Simulation summary

| formula | symmetry | case | functional | remark | result |
|---|---|---|---|---|---|
| monoclinic hafnium oxide | P2$_{1}$/c | W$_\text{Hf}$-Ca$_\text{Hf}$ pair, charge -1, spin 1/2, about C1 symmetry, nucleus: O with 1 W at 1.90 Å, 1 Hf at 2.07 Å and 1 Ca at 2.38 Å, 1.9 Å from the atom with the most spin | PBEsol on HSE06 geometries | the sign means little, as η is near 1 | ¹⁷O quadrupolar coupling constant C$_{Q}$ -2.57 MHz |
| alpha-alumina | R-3c | Zn$_\text{Al}$-Y$_\text{Al}$ pair, charge 0, spin 1/2, about C1 symmetry, nucleus: O with 3 Al at 1.87 to 1.98 Å, with the most spin | r2SCAN on HSE06 geometries | - | ¹⁷O quadrupolar coupling constant C$_{Q}$ -9.09 MHz; atomic spin population (Voronoi partitioning) 0.578 electrons |
| quartz (silica) | P3$_{2}$21 | Ga$_\text{Si}$-Ga$_\text{Si}$ pair, charge -1, spin 1/2, about C1 symmetry, nucleus: O with 1 Si at 1.58 Å and 1 Ga at 1.78 Å, 2.91 Å from the atom with the most spin | r2SCAN on HSE06 geometries | - | ¹⁷O quadrupolar coupling constant C$_{Q}$ -4.78 MHz; atomic spin population (Voronoi partitioning) 0.037 electrons |
| β-gallium oxide | C2/m | vanadium dopant on a Ga site, charge +1, spin 1/2, on the Ga site with 6 O at a mean 2.00 Å, about Cs symmetry, nucleus: O with 2 Ga at 1.87 to 2.01 Å and 1 V at 1.88 Å, 1.88 Å from the atom with the most spin, mean of 2 alike | r2SCAN on HSE06 geometries | - | ¹⁷O quadrupolar coupling constant C$_{Q}$ 2.72 MHz; atomic spin population (Voronoi partitioning) 0.003 electrons |